Sb2Te3 (R-3m), (01-18) surface / LDA / surface energy: 0.32 J/m²
Sc4Pd3Cu (P4/mmm), (110) surface / r²SCAN / surface energy: 1.32 J/m²
HfTa2 (P63/mmc), (11-23) facet / r²SCAN / surface energy: 2.29 J/m²
LiMg8Au6 (R-3), (11-26) facet / r²SCAN / surface energy: 0.93 J/m²